Calculated properties

compound; symmetry; system; functional; remark; result
triclinic Ca2AgCu6Pt7O24; P-1; -; r2SCAN+U; -; bulk modulus B 206 GPa
monoclinic Ag5Hg2In5(SO4)12 (011); P2/m; -; r²SCAN; perhaps lowered by a distortion; specific surface energy 0.51 J m⁻²
tetragonal LiTaAl2; P4/mmm; -; RPA on RPBE's orbitals, for r2SCAN's lowest face; -; surface formation energy calculated within the random-phase approximation (RPA) 1.08 J m⁻²
hexagonal Ru3Be; P6_3/mmc; -; r²SCAN; -; "density 10.33 g/cm3; energy relative to the most stable decomposition products 270 meV per atom; cohesive energy 5.58 eV per atom; density of states at the Fermi level 0.58 per eV per atom"
tetragonal BaRh4Al4; P4/mmm; -; r²SCAN; -; V/N 17.5 Å3/atom
AuSeO3; P-1; -; optB86b-vdW; -; V/N 15.7 Å3/atom
Y3Ag2In; P-3m1; -; r²SCAN; -; V/N 24.8 Å3/atom
rhombohedral Ba2Pb2As2O; R-3m; -; vdW-DF3-opt2; -; "energy of exfoliation 24.1 meV/Å²; single-layer E_vac − E_VBM (E_vac − EF for a metal) 4.50 eV; areal magnetization of an isolated monolayer 0 μB per nm²; calculated smallest direct bandgap minus fundamental bandgap of an isolated layer 0.00 eV; calculated band gap increase from bulk to freestanding monolayer 0.74 eV"
tetragonal Ba2NiScGeO3 (001); P4/nmm; spin polarization neglected; r2SCAN+rVV10; -; specific surface energy 0.72 J m⁻²
monoclinic HfGe2MoTe3O2F16; C2; -; r2SCAN+rVV10; -; "density 4.95 g/cm3; energy relative to the most stable decomposition products 35 meV per atom; cohesive energy 4.47 eV per atom"
monoclinic CdAl3SiP5; P2_1; -; r²SCAN; -; V/N 20.8 Å3/atom
triclinic SrCeGd11Cu3O24; P1; -; HSE; -; energy relative to the most stable decomposition products 67 meV per atom